Calculations on the reaction Ta-O + HF → Ta-F + H-O of one molecule with one Ta-O bond in Ta2O5 glass (at one 1.89 Å bond picked for a low product, with the attacked Ta bonded to 6 O, and the leaving O to 2 Ta at an angle of 151° to the bond, in the product) with r2SCAN+rVV10 (remark: a learned potential made the glass; other bonds change too; the molecule splits at another bond first; the attacked bond doesn't fully break) yield an attacked-Ta Bader charge of 3.00 e, a Bader effective charge of the departing O atom of -1.32 e, a QTAIM charge of the molecule's F atom of -0.77 e and an AIM charge on the hydrogen atom being transferred of 0.66 e.